formula & symmetry & system & method & remark & result \\
\hline
monoclinic HfO2 & - & Mo interstitial, charge +3, spin 1/2, about C1 symmetry, nucleus: O with 1 Mo at 2.04 Å and 3 Hf at 2.17 to 2.18 Å, 2.04 Å from the atom with the most spin & DD-PBE0 on HSE06 geometries & - & ¹⁷O Fermi contact term -1.36 MHz; electron–nuclear dipolar coupling constant T for ¹⁷O (A∥ = A_iso + 2T) -8.00 MHz; ¹⁷O quadrupolar coupling constant CQ 3.06 MHz; atomic spin population (Voronoi partitioning) 0.053 electrons \\
sapphire (Al2O3) & - & C dopant on an Al site, charge +3, spin 1, about C1 symmetry, nucleus: O with 4 Al at 1.87 to 2.06 Å, 2.44 Å from the atom with the most spin & DD-PBE0 on HSE06 geometries & - & ¹⁷O Fermi contact term -12.2 MHz; electron–nuclear dipolar coupling constant T for ¹⁷O (A∥ = A_iso + 2T) -12.3 MHz; atomic spin population (Voronoi partitioning) 0.138 electrons \\
alpha-quartz SiO2 & P3221 & interstitial Li, charge 0, spin 1/2, about C1 symmetry, nucleus: O with 2 Si at 1.61 to 1.63 Å, 3.29 Å from the atom with the most spin & DD-PBE0 on HSE06 geometries & this charge is never the stable one; its structure isn't quite that of the measured centre & ¹⁷O Fermi contact term -12.7 MHz; electron–nuclear dipolar coupling constant T for ¹⁷O (A∥ = A_iso + 2T) -2.10 MHz; ¹⁷O quadrupolar coupling constant CQ -5.64 MHz; atomic spin population (Voronoi partitioning) 0.026 electrons \\